First-principles data

crystal  symmetry  system  functional  remark  substitutional energy [eV]
CuPdMgO₄  Imma  Cu-site Zn, 1 of 4 replaced  PET-OMat-S (machine-learned potential)  -  -1.69
Al₇Ag₂Y₃  C2/m  Al-site Cd (6-fold site), 1 of 21 replaced  r2SCAN+SOC  doubtful: it includes the strain energy of another functional's geometry  0.63
IrAl3  P42/mnm  Pt substituting for Ir, 1 in 8  r2SCAN meta-GGA  -  0.49
GaIn₆As₆Sb  Cm  As-site Te (site 2 of 6), 1 of 18 replaced  r2SCAN+D3(BJ)  doubtful  0.26
Zn₃HgO₄  Pmn2₁  Hg-site Bi, 1 of 4 replaced  MS0  doubtful: it includes the strain energy of another functional's geometry  -0.96
Cu₂AuGeTe₄  I4̄2m  Te-site Br, 1 of 16 replaced  DFT (PBEsol)  -  -0.14
delta-WN  P-6m2  Mg substituting for W, 1 in 18  r2SCAN meta-GGA  -  -3.48
Fe₁₁Si₅  Pm3̄m  Fe-site Bi (next to 8 Fe), 1 of 22 replaced  PET-OMat-S (machine-learned potential)  -  4.13
ZnHgCd₂Te₄  Amm2  Zn-site Cu, 1 of 4 replaced  rMS-RPBEl  doubtful: it includes the strain energy of another functional's geometry  1.10
Sn4Si4C3Ge5  P1  Bi substituting for Ge (site 1 of 5), 1 in 10  MACE-MPA-0 (machine-learned potential)  -  0.88
WMoSTe3  Cm  I substituting for Te (site 1 of 3), 1 in 12  HSE06 hybrid DFT  doubtful: it includes the strain energy of another functional's geometry  0.78
Ag₂GeS₃  Cmc2₁  Ge-site Sn, 1 of 6 replaced  WC  doubtful: it includes the strain energy of another functional's geometry  -0.03